Cd2Hg3S6Zn in Cm was studied in HSE06, where its formation energy from the elements equals -0.54 eV per atom.
CdZnAl2In2O8 in Cm was studied in HSE06, where its volume per atom equals 11.7 Å³ per atom.